Calculated properties

Bi2Sb2Se3TeS2 in Pm
functional: r2SCAN+D3(BJ)
remark: doubtful: the gap is so narrow that the bands may be inverted
hole conductivity effective mass (directional harmonic mean): 0.193 m₀

orthorhombic ZnMg₃O₄ in Cmmm
functional: DFT (PBEsol)
remark: doubtful
hole conductivity effective mass (directional harmonic mean): 1.599 m₀

orthorhombic MoWTe₄ in Pmmn
functional: rev-vdW-DF2
remark: doubtful
hole conductivity effective mass (directional harmonic mean): 1.487 m₀

monoclinic Hg₄TeSO₈ in P2
functional: r2SCAN+D3(BJ)
hole conductivity effective mass (directional harmonic mean): 0.599 m₀
formation energy referenced to the P2/c phases of Hg₂SO₄ and Hg₂TeO₄: 6.927 meV per atom

trigonal Ga₃InSeS₃ in P3m1
functional: DFT-LDA
hole conductivity effective mass (directional harmonic mean): 0.278 m₀

rhombohedral Ga₃AlLu₄O₁₂ in R3
functional: DFT (PBE)
hole conductivity effective mass (directional harmonic mean): 1.855 m₀
formation energy referenced to the R32 phases of LuAlO₃ and LuGaO₃: -0.211 meV per atom

monoclinic Bi₂Sb₂SeTe₅ in Pm
functional: r2SCAN+D3(BJ)
hole conductivity effective mass (directional harmonic mean): 0.142 m₀

rhombohedral GaInSe₂ in R3m
functional: PBE+D3(BJ)
hole conductivity effective mass (directional harmonic mean): 0.120 m₀